DFT results

Crystal  Symmetry  System  Functional  Remark  Result
NaCrF3  Cmcm  -  PBE  -  density of states within about 0.2 eV of the Fermi energy 0.522 states/eV per atom; spin polarization near the Fermi level 100 %; largest on-site spin moment 3.689 Bohr magnetons
cubic perovskite PTO  -  -  PBEsol  doubtful  CBM effective mass 0.64 m_0
NbVCN  Pmm2  on the lattice of TaNbCN  PBE  -  density of states within about 0.2 eV of the Fermi energy 0.686 states/eV per atom; mean Fermi velocity ⟨vF⟩ 2.416 10⁵ m/s; spin polarization near the Fermi level -17.83 %; largest on-site spin moment 0.328 Bohr magnetons
Al2InN3  Cmc21, orthorhombic  +3% biaxial strain in the (001) plane  MACE-MPA-0 (machine-learned potential)  without LO-TO splitting  highest phonon wavenumber at q = 0 (without LO–TO splitting) 671 1/cm
ordered Mg0.75Cd0.25O  Pm-3m, cubic  -1.5% biaxial strain in the (111) plane  r2SCAN  -  CBM effective mass 0.29 m_0
TiW3  Cmmm, orthorhombic  -  PBEsol  -  density of states within about 0.2 eV of the Fermi energy 0.763 states/eV per atom; mean Fermi velocity ⟨vF⟩ 4.750 10⁵ m/s
Lu4Ti3O12  R-3, rhombohedral  -1% biaxial strain in the (0001) plane  r2SCAN  -  atomic volume 11 Å^3/atom
Hf2Au3Ga3  Amm2, orthorhombic  -0.8% uniaxial strain along [001]  PBEsol  -  computed E_gap 0.0 eV